Within r2SCAN+rVV10, a shorted capacitor of wurtzite AlN (0001) on Pt(111) and under Ti-ended TiN(111) (8 cation planes thick, fcc Pt and rock-salt TiN strained to fit the film, abrupt single-domain model) (remark: not checked against measurements) is found to have a lower principal strain of the bottom electrode to fit the film (positive if tensile) of -3.5 %, a higher principal strain of the bottom electrode to fit the film (positive if tensile) of -3.5 %, a lower principal strain of the top electrode to fit the film (positive if tensile) of 3.9 % and a higher principal strain of the top electrode to fit the film (positive if tensile) of 3.9 %.